Computed values

strontium orthosilicate (space group #70) by PBEsol → volume 15 Å³ per atom
Co$_5$IrSc$_6$ (space group #65) by r2SCAN → magnetic moment 0.1 μB per atom